{"formula": "Hg5Cd2Te7", "sg": "R-3m", "case": "on the lattice of Hg5Zn2Te7", "xc": "PBEsol", "remark": "doubtful", "mean density of states in a window of roughly ±0.4 eV centred on EF [states/eV per atom]": 0.449}
{"formula": "tetragonal NbVF6", "sg": "I4/mmm", "case": "(110) plane strained biaxially by -1%", "xc": "PBEsol", "mean density of states in a window of roughly ±0.4 eV centred on EF [states/eV per atom]": 0.501, "largest on-site spin moment [Bohr magnetons]": 2.211, "elastic strain energy [meV/atom]": 3.181, "average of the two in-plane principal stresses (tension taken as positive) [GPa]": -2.886}
{"formula": "Pb5Se6", "sg": "C2/m", "case": "on the lattice of Sn5Se6", "xc": "OFR2", "mean density of states in a window of roughly ±0.4 eV centred on EF [states/eV per atom]": 0.523}
{"formula": "orthorhombic YMnC2", "sg": "Cmcm", "case": "uudd state", "xc": "HSEsol", "mean density of states in a window of roughly ±0.4 eV centred on EF [states/eV per atom]": 0.208, "largest on-site spin moment [Bohr magnetons]": 2.321}
{"formula": "C4N5Se3", "sg": "P-1", "case": "-1% biaxial strain in the (001) plane", "xc": "rVV10", "remark": "doubtful: the average over energy may be far from the value at the Fermi level itself, and can even change the other way", "mean density of states in a window of roughly ±0.4 eV centred on EF [states/eV per atom]": 0.185}
{"formula": "orthorhombic Ba6Zn2HgIn3", "sg": "Immm", "case": "+6.75% [010]/[100] shear strain", "xc": "HSE06", "mean density of states in a window of roughly ±0.4 eV centred on EF [states/eV per atom]": 0.678, "elastic strain energy [meV/atom]": 10.05, "shear stress τ [GPa]": 1.286}
{"formula": "orthorhombic Ti6Fe5Al", "sg": "Immm", "case": "at 12 gigapascals", "xc": "OFR2", "mean density of states in a window of roughly ±0.4 eV centred on EF [states/eV per atom]": 0.757}
{"formula": "PdCo6Sn4", "sg": "P3m1", "xc": "r2SCAN", "mean density of states in a window of roughly ±0.4 eV centred on EF [states/eV per atom]": 0.606, "spin polarization ratio near the Fermi energy [%]": -47.23, "largest on-site spin moment [Bohr magnetons]": 1.955}